{"formula": "amorphous Fe59B32Cr9", "xc": "r²SCAN", "remark": "a learned potential made the glass", "harmonic lattice specific heat CV at 500 K [J g⁻¹ K⁻¹]": 0.558, "harmonic lattice specific heat CV at 600 K [J g⁻¹ K⁻¹]": 0.572}
{"formula": "melt-quenched amorphous Si0.54La0.4Ti0.06O1.8", "xc": "r2SCAN+rVV10", "remark": "a learned potential made the glass", "harmonic lattice specific heat CV at 500 K [J g⁻¹ K⁻¹]": 0.576, "harmonic lattice specific heat CV at 600 K [J g⁻¹ K⁻¹]": 0.603}
{"formula": "a-Ca0.54Zr0.07Si0.15B0.24", "xc": "r²SCAN", "remark": "a learned potential made the glass", "harmonic lattice specific heat CV at 500 K [J g⁻¹ K⁻¹]": 0.672, "harmonic lattice specific heat CV at 600 K [J g⁻¹ K⁻¹]": 0.684}
{"formula": "amorphous Hf54Bi28Si18 oxide", "xc": "r2SCAN+rVV10", "remark": "a learned potential made the glass", "harmonic lattice specific heat CV at 100 K [J g⁻¹ K⁻¹]": 0.129, "harmonic lattice specific heat CV at 150 K [J g⁻¹ K⁻¹]": 0.184, "harmonic lattice specific heat CV at 200 K [J g⁻¹ K⁻¹]": 0.226, "harmonic lattice specific heat CV at 250 K [J g⁻¹ K⁻¹]": 0.258, "harmonic lattice specific heat CV at 300 K [J g⁻¹ K⁻¹]": 0.282, "harmonic lattice specific heat CV at 400 K [J g⁻¹ K⁻¹]": 0.313}